Simulation summary

| formula | symmetry | system | theory | remark | result |
|---|---|---|---|---|---|
| BaPbTi₂O₆ | P4/mmm | +2% (110) biaxial strain, out-of-plane dimension fixed | MACE-MPA-0+D3(BJ) (machine-learned potential) | - | total energy per atom referenced to zero strain 12.94 meV atom⁻¹; average of the two in-plane principal stresses (tension taken as positive) 7.837 GPa |
| WMoO6 | P6/mmm | - | LDA | doubtful: the gap is so narrow that the bands may be inverted | average electron effective mass 0.22 mₑ |
| Sc₂GeSiO₇ | Cm | - | MACE-MPA-0 (machine-learned potential) | - | cell volume per atom 12.3 Å³ per atom |
| Co₄GeSi₃ | P2₁ | +0.5% axial strain in the [001] direction | PBEsol | - | unit cell dimension a 6.264 Å; lattice parameter b 4.435 Å; unit cell dimension c 6.332 Å; volumetric mass density 7.412 g/cm^3; average nearest-neighbour interatomic distance 2.312 Å; minimum first-shell distance around Ge 2.357 Å |